reaction Co(CH3CH(CH3)NCHCNCH(CH3)CH3)(iPr-dad)* → Co(iPr-dad)* + CH3CH(CH3)NCHCNCH(CH3)CH3* on Co/Si-terminated CoSi2(110), iPr-dad: 1,4-diisopropyl-1,4-diazabutadiene
functional: rev-vdW-DF2
d(Co–N) at the transition state for the bond being cleaved: 2.30 Å
magnitude of the TS imaginary frequency with the slab atoms held fixed: 55 cm^-1
net atomic Bader charges summed over the adsorbate in the transition state: -2.74 e
zero-point vibrational energy correction to the forward reaction barrier: -0.14 eV